{"formula": "atomic Cl coadsorbed with a pre-existing C adlayer (8.6 atoms nm⁻²) on Al-terminated Al3Ti(110)", "case": "lateral cell area: 1.4 nm²", "xc": "rev-vdW-DF2", "remark": "the surface itself rearranges; the layer rearranges into a lower form than its reference; may include a further rebuilding of the surface", "shortest Cl-Al distance (adsorbate Cl, surface Al) [Å]": 2.32}